{"formula": "Si(111), with one CH3 on each top Si atom", "case": "etch step (*Si)3Si(CH3) + H2O(g) → (*Si)3Si(OH) + CH4(g) (H2O replacing CH3), 1.15 nm² slab cell", "xc": "transition-state theory on ωB97M-V//r2SCAN+rVV10", "remark": "r2SCAN+rVV10 missed its lab check on barriers", "log10 of the rate in s⁻¹ at which a free site reacts over the barrier with the gas at 1 Torr, 25 °C": -43.4, "log10 of the rate in s⁻¹ at which a free site reacts over the barrier with the gas at 1 Torr, 250 °C": -23.9, "log10 of the rate in s⁻¹ at which a free site reacts over the barrier with the gas at 1 Torr, 600 °C": -13.4, "log10 of the unimolecular rate constant in s⁻¹ at 25 °C, adsorbed state to transition state": -36.6}
{"formula": "α-cristobalite SiO2(101) with 4.9 single silanols per nm²", "case": "reaction O-Ru(EtCp)* + O3 → O-Ru(EtCpO3)* (oxidant's insertion; following O-H* + Ru(EtCp)(dmpd) → O-Ru(EtCp)* + Hdmpd; the grafted Ru is bonded to one O and one OH of the surface; dmpd = 2,4-dimethylpentadienyl), 1.63 nm² cell", "xc": "transition-state theory on rev-vdW-DF2//r2SCAN+rVV10", "remark": "not checked against measurements; a spin crossing wasn't calculated; its electronic state is in doubt; one determinant describes ozone poorly", "decadic logarithm of the rate per available site in 1/s, from the gas phase over the barrier, at 1 Torr and 200 °C": 3.4, "decadic logarithm of the rate per available site in 1/s, from the gas phase over the barrier, at 1 Torr and 300 °C": 3.2, "decadic logarithm of the rate per available site in 1/s, from the gas phase over the barrier, at 1 Torr and 400 °C": 3.0}